Compound & Space group & Case & Functional & D(E) averaged from about 0.4 eV below to about 0.4 eV above E$_{F}$ [states/eV per atom] \\
\hline
SrPtPd$_{2}$As & C2/m & Sr-site Mg, sublattice concentration 1/6 & PBEsol & 0.444 \\
Pd$_{6}$Au$_{2}$Ag & C2/m & neutral vacant Ag site, supercell of 36 atoms & HSEsol & 0.746 \\
BaPtZn$_{3}$ & I4mm & Zn-site In (5-fold site), sublattice concentration 1/15 & PBEsol & 0.489 \\
PtNi$_{2}$Al$_{3}$ & P4/mmm & - & LDA (VWN) & 0.398 \\